Calculated properties

We ran rev-vdW-DF2 on the reaction SiHCl3* → SiCl3* + H* on Si-terminated Mo3Si(110) precovered with 3.7 N(CH3)2 per nm² (1.35 nm² cell) (remark: this method missed its lab check on clean surfaces' barriers; the layer rearranges into a higher form than its reference, and a lower one may exist; the search may have missed a lower arrangement of the layer) and found that its energy barrier for the surface reaction from the adsorbed initial state is 0.61 eV.

We ran hybrid DFT (HSE06) on a nearest-neighbor C_O–Sr_Zr pair in monoclinic zirconia [No. 14] (in its lowest form at each charge) (remark: not checked against measurements) and found that its min eig(Pij), elastic dipole tensor, q = +2, EF − E_VBM = 0 (positive for expansion) is 11.7 eV, its P2 (principal elastic dipole components ordered P1 ≤ P2 ≤ P3, positive = expansive), q = +2, EF = E_VBM is 22.0 eV and its largest eigenvalue of the defect force-dipole tensor at charge +2, with the Fermi level at the valence band edge (positive when the defect expands the lattice) is 26.4 eV.

We ran r²SCAN+rVV10 on a loss peak (mostly the bend of OH bonded to Si) in the infrared difference spectrum (after less before, reacting groups only, field normal to the surface, 20 cm-1 line width) of the step (O)2Hf(NEtMe)2* + H2O → (O)2Hf(NEtMe)(OH)* + HNEtMe (earlier: Hf(NEtMe)4 binds at O-H and loses NEtMe as HNEtMe, then the grafted group loses NEtMe as HNEtMe to another O-H) on amorphous SiO2 with 4.1 OH per nm² (1.5 nm² cell) (remark: such values missed their lab check in r2SCAN+rVV10; one small patch, and a learned potential made the glass; the product may have lower forms) and found that its harmonic vibrational wavenumber ν̃ is 1090 cm^-1.

We ran PBEsol on rescaled r²SCAN geometries on an unsupported nanowire of diameter 0.78 nm with its axis along [10-10], made of titanium (Ti) [No. 194] (14 atoms per repeat, 300 K, current along the wire) (remark: not checked against measurements; partly reconstructed from the ideal cut; a lower magnetic state may have been missed; functionals differ widely on its moments) and found that its ballistic conductance at -0.2 eV relative to the Fermi level is 7.37 G₀, its ballistic conductance at -0.1 eV relative to the Fermi level is 5.99 G₀, its ballistic conductance at +0.1 eV relative to the Fermi level is 5.15 G₀ and its ballistic conductance at +0.2 eV relative to the Fermi level is 5.80 G₀.

We ran HSE06 on r²SCAN+rVV10 geometries on 2H-MoTe2 (P63/mmc) with 12.5% of the Mo atoms replaced by V (1.6×10²¹ cm⁻³) (bulk layered crystal, periodic array of neutral dopants, at the undoped r2SCAN+rVV10 lattice, no spin-orbit coupling) (remark: not checked against measurements; the valence band edge is ill-defined) and found that its average energy of the majority-spin V d states in the valence band relative to the VB edge is -0.66 eV, its bottom of the majority-spin V d level in the valence band (above the valence band edge) is -1.03 eV, its upper edge of the majority-spin V d band in the valence band, relative to the VBM is -0.31 eV, its V d level filling (majority spin, valence band) is 100 % and its share on V of the majority-spin V d level in the valence band is 30 %.

We ran LAK on r²SCAN geometries on an In atom (bonded to 6 O; 3.61 Å from the defect) at an O vacancy holding one H (charge -1; as H on metal; the missing O was bonded to 1 In, 1 Ga and 2 Zn; nearest metals In at 1.6 Å, Ga at 1.6 Å, Zn at 2.5 Å, Ga at 2.9 Å and Zn at 2.9 Å) in In-Ga-Zn oxide (amorphous, 1:1:2 metal atomic ratio) (remark: such values missed their lab check, which had only other elements; a learned potential made the glass; metals trap two of the electrons, and in HSE06 such forms are almost never as stable as charge +1) and found that its QCC C_Q for In-115 is -160 MHz.

We ran hybrid DFT (HSE06) on a nearest-neighbor F_O–V_O pair in zircon-type hafnium silicate (charge 0, spin 1/2, about Cs symmetry, nucleus: Hf with 1 F at 2.06 Å and 7 O at 2.07 to 2.29 Å, 4.36 Å from the atom with the most spin) (remark: hardly checked against measurements for such a metal; this charge is never the stable one; the orbital term is left out, and may be large; the isotropic part lacks core polarization) and found that its ¹⁷⁷Hf principal hyperfine coupling constant (smallest in magnitude) is 16.5 MHz, its ¹⁷⁷Hf A-tensor eigenvalue of intermediate magnitude is 16.7 MHz and its ¹⁷⁷Hf principal hyperfine coupling constant (largest in magnitude) is 19.9 MHz.

When an O atom (bonded to 1 In and 2 Ga at 1.89 to 2.03 Å) in a-In-Ga-O (cation ratio In:Ga = 2:1) (defect-free, quenched sample 7) is calculated with HSE06 on r²SCAN geometries (remark: such values missed their lab check; a learned potential made the glass; the sign means little, as η is near 1), the ¹⁷O NMR quadrupolar coupling parameter C_Q is 4.52 MHz.

When an O atom (bonded to 1 In, 1 Ga and 1 Zn; to 2 In, 1 Ga and 1 Zn without the defect; 3.07 Å from the defect) at an O vacancy with one H 2.7 Å away (charge -1; as H on metal; the missing O was bonded to 2 In and 1 Ga; the metals nearest to the vacant site are In at 1.5 Å, Ga at 1.7 Å, In at 2.9 Å, Zn at 3.2 Å and In at 3.3 Å) in In-Ga-Zn oxide (amorphous, 3:1:1 metal atomic ratio) is calculated with DFT (r2SCAN) (remark: such values missed their lab check; a learned potential made the glass; metals trap two of the electrons, and in HSE06 such forms are almost never as stable as charge +1; includes a lasting rearrangement of the glass), the ¹⁷O NMR quadrupolar coupling parameter C_Q is 5.82 MHz and the asymmetry ηQ of the quadrupole coupling tensor is 0.16.

When the oxidation of the Si–H bond in SiH(OH)2-H by peracetic acid in aqueous solution (3 further explicit waters, etchant at 1 mol/L, multistep oxidation) is calculated with r²SCAN-D4/SMD//B3LYP-D4 (remark: this method missed its lab check; in ωB97M-V/SMD it lies below a neighboring minimum, so is no barrier from that side), the G_rel of the 2nd TS (2 H transfers, T = 25 °C, zero at isolated reactants) is 44.5 kJ mol⁻¹.

We ran HSE06 on r²SCAN geometries on an O atom (neighbours Ga at 1.89 Å (which has 3 O), Ga at 1.89 Å (4 O), Ga at 1.97 Å (5 O); 2.98 Å from the defect) at an O vacancy holding one H (charge 0; as H on metal; the missing O was bonded to 3 Ga; nearest metals Ga at 1.8 Å, Ga at 2.3 Å, Ga at 2.8 Å, Ga at 3.1 Å and Ga at 3.6 Å) in a-Ga2O3 (remark: not checked against measurements; a learned potential made the glass; this form is never the stable one in HSE06) and found that its A_iso(¹⁷O) is -73.0 MHz, its oxygen-17 principal hyperfine parameter A of smallest magnitude is -58.0 MHz, its intermediate-magnitude principal value of the ¹⁷O hyperfine tensor is -58.0 MHz and its oxygen-17 principal hyperfine parameter A of largest magnitude is -102 MHz.

When the reaction Co(iPr-amd)2* → Co(CH3CH(CH3)NC(CH3)NC(CH3)CH3)(iPr-amd)* + H* on Co/Si-terminated CoSi(100) precovered with 2.6 CH3 per nm² (1.56 nm² cell, iPr-amd: N,N'-diisopropylacetamidinate) is calculated with harmonic transition-state theory on RPBE//rev-vdW-DF2 (remark: the barrier may be far too high, as the path may not begin at the reactant's lowest pose; may be too fast, as any rise to the separated fragments isn't counted; may be bound too weakly, as this method favours another spin), the log10 of the reactive sticking probability at 300 °C, assuming no blocking by the layer is -26.7.